We ran DFT-PBEsol on the (11-20) surface of OsTlO3 (R-3) (5.4 Å film) and found that its EA is 3.26 eV.
We ran DFT-HSE06 on a (0001) thin film of magnesium bismuthide (roughly 14 angstroms thick) and found that its EA is 4.64 eV.
We ran PBEsol+D3 on a 2D sheet of InS₃Si and found that its EA is 4.23 eV.
When MgO₆Ti₃(112̄0) surface (#148) (7.7 Å thick) is calculated with DFT-HSE06, the EA is 3.63 eV.
When Ge₂SiSn₃(100) surface (#119) (d_slab = 4.3 Å, hydrogen termination) is calculated with DFT-r2SCAN, the EA is 3.19 eV.
We ran r2SCAN+D3(BJ)-ATM on Cu₂S₃Zr(100) surface (#12) (9.1 Å thick) and found that its EA is 4.06 eV.
When H₄K₂Mg(001) surface (#139) (20.1 Å thick) is calculated with LAK, the EA is 0.47 eV.
When caesium metavanadate(010) surface (#57) (12.1 Å thick) is calculated with DFT-HSE06, the EA is 2.47 eV.
When the (11-20) surface of InAl3PAs3 (P3m1) (8.1 Å film) is calculated with DFT-HSE06, the EA is 3.55 eV.
When a sheet of Tl2HfSe3 (P21/m) (2 layers) is calculated with vdW-DF3-opt2, the EA is 3.44 eV.
When the (010) surface of Cu2CdIn2Se5 (Cm) (4.1 Å film) is calculated with DFT-PBEsol, the EA is 4.01 eV.
When Br₂Cl₄OsRb₂(100) surface (#139) (10.7 Å thick) is calculated with DFT-HSE06 (remark: doubtful: this k-mesh is coarse for a metal), the EA is 5.12 eV.
We ran mBEEF on Al₃As₄Ga₂P(010) surface (#44) (8.0 Å thick) and found that its EA is 4.18 eV.
We ran HLE17 on InLaOSe₂(100) surface (#129) (6.1 Å thick) and found that its EA is 4.44 eV.
When Cd₂P₄SiSn(100) surface (#82) (11.5 Å thick) is calculated with DFT (LDA), the EA is 4.35 eV.
We ran DFT-r2SCAN on AuGaTe₃(010) surface (#2) (19.2 Å thick) and found that its EA is 4.58 eV.